{"compound": "P(CH3)3 adlayer on the Al/Cu-terminated (101) surface of θ-CuAl2", "system": "1.41 nm² cell", "method": "rev-vdW-DF2", "eΦ at an adsorbate coverage of 2.8 per nm² [eV]": 2.32, "average Bader charge per adsorbate at a coverage of 2.8 nm⁻² [e]": 0.00}
{"compound": "anatase-structured TiO2–GeO2 ordered as a (001) superlattice", "system": "2 and 1 cation planes in turn, stress-free, space group C2/c, the ideal anatase cell's axes a ≤ b, single domain at 0 K and fixed strain", "method": "r2SCAN+rVV10 with PBEsol's Born charges and ε∞", "remark": "this method missed its lab check", "out-of-plane ε_r between E = ±1 MV/cm": 15.7, "induced polarization perpendicular to the layers at E = 1 MV/cm [μC cm⁻²]": 1.30, "volumetric energy density on charging to 1 MV cm⁻¹ perpendicular to the layer planes [J/cm³]": 0.65}
{"compound": "m-hafnium(IV) oxide", "system": "defect pair of an O vacancy and an O vacancy (V_O–V_O), on the O site with 4 Hf neighbours at a mean 2.20 Å and the O site with 4 Hf neighbours at a mean 2.20 Å, net spin 1 μB at charge -1 and 0 μB at charge -2", "method": "HISS", "remark": "the spin is unsure", "ΔQ (-1/-2) [amu^½ Å]": 2.01, "largest atom displacement on changing charge state, -1/-2 [angstrom]": 0.08}
{"compound": "amorphous indium gallium zinc oxide with an atomic ratio of In:Ga:Zn = 2:1:1", "system": "Ga atom (bonded to 4 O; 2.72 Å from the defect) at an O vacancy (charge +2; the missing O was bonded to 2 Ga and 1 Zn; nearest metals Ga at 1.8 Å, Zn at 1.9 Å, Ga at 2.7 Å, Ga at 2.7 Å and Ga at 3.4 Å)", "method": "LAK on r2SCAN geometries", "remark": "such values missed their lab check; a learned potential made the glass", "⁷¹Ga NMR quadrupolar coupling parameter C_Q [MHz]": 32.1}
{"compound": "H diffusion along the Σ19 (116)[1-10] symmetric tilt grain boundary in bcc Mo", "method": "r²SCAN", "remark": "this method missed its lab check", "migration activation energy E_m of the H interstitial along [1-10] [eV]": 0.18, "migration activation energy E_m of the H interstitial along [33-1] [eV]": 1.18}
{"compound": "rutile germanium(IV) oxide", "space_group": "No. 136", "system": "Cd-for-Ge substitution (Cd_Ge), charge -1, spin 1/2, about D2h symmetry", "method": "DD-PBE0 on HSE06 geometries", "spin population summed over all Cd atoms [electrons]": 0.19, "spin population summed over all Ge atoms [electrons]": -0.01, "spin population summed over all O atoms [electrons]": 0.82}
{"compound": "diplatinum silicide", "space_group": "No. 139", "system": "suspended (001)-oriented film, 0.4 nm in thickness,, 3 atomic layers, both faces Si-terminated", "method": "RPBE on rescaled r2SCAN geometries", "remark": "not checked against measurements", "energy per atom relative to the bulk crystal at 0 K (excess atoms referenced to diamond-structure Si) [eV per atom]": 0.324, "surface energy per nominal area at 0 K (excess atoms referenced to diamond-cubic Si) [J/m^2]": 0.65}
{"compound": "reaction CoCp2(g) + 4 SiH3Cl(g) → CoSi2(s) + 2 SiCl2(g) + 5 C2H2(g) + 6 H2(g)", "method": "ωB97M-V with measured sublimation enthalpies and rev-vdW-DF2's formation energy of the solid", "remark": "this method missed its lab check", "enthalpy change of the reaction at 298 K [eV]": 9.78}
{"compound": "the gas-phase protolysis WH2(O)F2 + H2 → WH3(O)F + HF", "method": "CCSD(T)//ωB97X-D3(BJ) (ωB97X-V for some structures)", "remark": "the same calculation in ωB97M-V missed its lab check on activation energies; its basis overbinds saddles with such heavy atoms, so the barrier is probably too low", "H(TS) − H(separated reactants) at 298 K on the singlet (S = 0) surface [kJ/mol]": 109.3}
{"compound": "H-terminated Si0.5Ge0.5(100)-(2×1) with one H per dimer atom", "system": "etch step (*GeH)(*Si)2Si(OH) + H2O(g) + H2O(g) → (*Si)2Si(OH)2 + *GeH2 + H2O(g) (H2O breaking the Si-Ge dimer bond, with a second H2O as the proton's relay), at the Si that starts bonded to O at 1.66, Si at 2.35, Si at 2.36 and Ge at 2.47 Å, whose 2.47 Å bond breaks, 1.22 nm² cell", "method": "HSE06-D3(BJ)//r2SCAN+rVV10 with a ωB97M-V cluster correction", "remark": "not checked against measurements; one random arrangement of the alloy", "total adsorption energy of the two co-adsorbed reactants (negative for exothermic adsorption) [eV]": -0.81, "energy of the separated products relative to the separated reactants [eV]": -1.06, "energy change on forming the adsorbed products from the separated reactants [eV]": -1.34, "energy required to desorb the volatile reaction product [eV]": 0.27}
{"compound": "reaction RuO(chd)* → Ru(chd)* + O* on Ru(10-11)", "system": "chd: 1,3-cyclohexadiene", "method": "harmonic transition-state theory on optB88-vdW//rev-vdW-DF2", "remark": "the same calculation in rev-vdW-DF2 missed its lab check on barriers; an adsorbate's ring lies on the surface, and has nearly left its metal", "log10 of the reverse rate constant in s⁻¹ at 300 °C, per site at unit coverages": 7.4}
{"compound": "ligand-exchange pathway from SiH2(OCH3)2 + BH3 to SiH3OCH3 + BH2OCH3 in the gas phase", "method": "r2SCAN-D4//ωB97X-D3(BJ)", "remark": "not checked against measurements", "H(TS) − H(separated reactants) at 298 K on the singlet (S = 0) surface [kJ/mol]": -26.1}
{"compound": "gallium mononitride", "system": "defect pair of a Be-for-Ga substitution and interstitial F (Be_Ga–F_i), charge -1, Cs symmetry", "method": "PBEsol at r2SCAN's lattice", "bond length r(Be–F) in the defect centre [angstrom]": 1.551}
{"compound": "amorphous SiO2 surface with 4.1 OH groups per nm²", "system": "band of the rock of CH3 bonded to C (mixed with the rock of CH3 bonded to N; rock of CH2 bonded to C and N; the higher in wavenumber of 2 such; one mode per cell) at the reacting site after the step O-H* + (O)2Hf(NEtMe)2* → (O)3Hf(NEtMe)* + HNEtMe (earlier: Hf(NEtMe)4 binds at O-H and loses NEtMe as HNEtMe, then the grafted group loses NEtMe as HNEtMe to another O-H), 1.5 nm² cell", "method": "r2SCAN+rVV10", "remark": "not checked against measurements; one small patch, and a learned potential made the glass; the product may have lower forms", "surface-normal component of the infrared intensity per cell [km/mol]": 14}
{"compound": "hafnium zirconate", "space_group": "No. 7", "system": "Fe-for-Hf substitution (Fe_Hf), net spin 5 μB at charge +1 and 6 μB at charge 0", "method": "r²SCAN", "remark": "the same atoms are lower as another defect; the spin is unsure", "ΔQ (+1/0) [amu^½ Å]": 2.76, "largest atom displacement on changing charge state, +1/0 [angstrom]": 0.22}
{"compound": "4H-SiC", "space_group": "P63mc", "system": "As on Si's site next to Cl on C's site, on the hexagonal site of Si and the quasi-cubic site of C, net spin 0 μB at charge +2 and 1 μB at charge +1, in a metastable form at charge +1", "method": "DD-r2SCAN", "remark": "such values missed their lab check", "luminescence band width at 0 K for capture of an electron by the defect with charge +2 [eV]": 0.27, "emission linewidth at 0 K for hole capture by the +1 charge state [eV]": 0.47}